Computed values

| crystal | symmetry | system | expt. | theory | remark | result |
|---|---|---|---|---|---|---|
| orthorhombic Na$_2$CdGeS$_4$ | Pmn2$_1$ | - | - | PBEsol | doubtful | extinction coefficient at 589 nm 0.041 |
| Ir8Li3CuGe4 | I4/mmm | - | - | HSE06 | - | E$_f$ -0.3 eV/atom |
| orthorhombic CuZnGa$_2$ | Cmcm | -1% (010) biaxial strain | - | r2SCAN | - | volume 15 Å³/atom |
| ordered SnSe$_{0.5}$Te$_{0.5}$ | - | 2D sheet, both in-plane lattice constants changed by +2% | - | LAK | doubtful: it relaxed to a cell whose proportions differ from the given one's by over 8% | m$_h$* (harmonic average over directions) 1.035 m_0; E(ε) − E(0) 3.812 meV atom⁻¹; average in-plane stress (tensile positive) 0.588 N/m |
| Sr3AsClBr2 | P4/mmm | - | - | revPBE0 | - | theoretical band gap 3.1 eV |
| rhombohedral CaMoF$_6$ | R-3m | - | - | PBEsol | - | volume 13 Å³/atom |
| B2NAs | - | sheet | - | HSE06 | - | valence band maximum below the vacuum level 5.8 eV |
| monoclinic Cu$_5$Au$_5$Sn$_2$ | P2 | at 5 GPa | - | BEEF-vdW | - | N(E) within ~0.4 eV of E$_F$ 0.278 states/eV per atom |
| trigonal MgAl$_2$SnO$_6$ | P-3m1 | at 4.5 GPa | - | rev-vdW-DF2 | - | volume 11 Å³/atom |
| rhombohedral MgCd$_4$S$_4$Te | R3m | under uniaxial strain of +1.2% in the [0001] direction | - | r2SCAN | - | E(ε) − E(0) 0.774 meV atom⁻¹; longitudinal stress in uniaxial tension (+) or compression (−) 0.785 GPa |
| monoclinic Sr$_5$LaN$_4$ | C2/m | - | - | PBEsol | - | E$_f$ -0.7 eV/atom |
| monoclinic CrSO$_4$ | C2/c | - | - | PBEsol | - | extinction coefficient at 193 nm 0.440 |
| rhombohedral TaCr$_2$C$_2$ | R-3m | - | - | PBEsol | - | N(E) within ~0.2 eV of E$_F$ 0.917 states/eV per atom |
| monoclinic TaPtS$_2$Se$_2$ | P2/m | at 4 GPa | - | r²SCAN+D3(BJ) | - | N(E) within ~0.2 eV of E$_F$ 0.535 states/eV per atom |
| monoclinic Bi$_4$Sb$_2$S$_9$ | Cm | - | - | r²SCAN+D3(BJ) | - | volume 25 Å³/atom |
| monoclinic GaAlBAs$_3$ | Cm | - | - | HSE03 | - | volume 20 Å³/atom |
| In2Al5P3As4 | R3m | at 1 GPa | - | PBEsol | - | m$_h$* (harmonic average over directions) 0.245 m_0 |
| trigonal Pd$_2$AuCuSn$_4$ | P-3m1 | - | - | PBEsol | without LO-TO splitting | highest optical phonon frequency at Γ 222 cm^-1 |
| alpha-B | R-3m | -0.8% uniaxial strain along [11-20] | B (amorphous): smallest direct gap = 1.38 eV (film, from spectral dependence of imaginary permittivity, optical constants); unstrained B (β-rhombohedral, R-3m): hole mass = 1.8 m_e | HSE06 | - | theoretical direct gap E$_g$,dir 2.370 eV; m$_h$* (harmonic average over directions) 0.268 m_0; E(ε) − E(0) 0.709 meV atom⁻¹; longitudinal stress in uniaxial tension (+) or compression (−) -3.857 GPa |
| monoclinic Bi$_2$AlS$_4$Cl | C2/m | - | - | PBEsol | - | volume 22 Å³/atom |
| trigonal KAlBiH | P3m1 | - | - | PET-OMat-S (machine-learned potential) | - | elastic stiffness coefficient c$_{44}$ 11.21 GPa; ν (Hill average) 0.245; polycrystalline longitudinal elastic wave velocity v$_l$ 2.928 km/s; aggregate shear-wave velocity V$_S$ 1.702 km/s; Debye temperature (elastic) 186.2 K |
| orthorhombic AuAsS | Pca2$_1$ | +3% (001) biaxial strain | - | rev-vdW-DF2 | - | volume 23 Å³/atom |
| CsCl-type RhIn | - | -1.5% (001) biaxial strain | - | SG4 | - | N(E) within ~0.2 eV of E$_F$ 0.393 states/eV per atom; average band velocity magnitude at E$_F$ 5.246 10⁵ m/s; mean in-plane stress σ$_∥$ (positive = tensile) 0.768 GPa |
| MoSTe | P63mc | - | - | r²SCAN+D3(BJ) | - | lattice parameter a 3.346 Å; cell length c 13.08 Å; volumetric mass density 6.693 g cm⁻³; mean nearest-neighbour distance 2.519 Å |